LaBiO4 [P21/c]
functional: r2SCAN
average Bader charge of La: 2.22 e
average Bader charge of Bi: 2.61 e
average Bader charge of O: -1.21 e

tetragonal Y3HfIr4 [P4/mmm, #123]
functional: r2SCAN
average Bader charge of Y: 1.69 e
average Bader charge of Hf: 1.83 e
average Bader charge of Ir: -1.72 e

Cs6Ho21Te34Cl [C2/m]
functional: r2SCAN+rVV10
average Bader charge of Cs: 0.82 e
average Bader charge of Ho: 1.77 e
average Bader charge of Te: -1.21 e
average Bader charge of Cl: -0.87 e

orthorhombic Ba2AgZrSe5 [Cmc2_1, #36]
functional: r2SCAN+rVV10
average Bader charge of Ag: 0.27 e
average Bader charge of Ba: 1.44 e
average Bader charge of Zr: 2.06 e
average Bader charge of Se: -1.04 e